Compound  Space group  Method  Remark  Energy of mixing ΔE_mix (reference states: Nb3Se2 and Nb3S2, both in space group I4/mmm) [meV/atom]
ordered Nb3Se1.5S0.5  No. 38  MS-B86bl  doubtful: it includes the strain energy of another functional's geometry  -1.646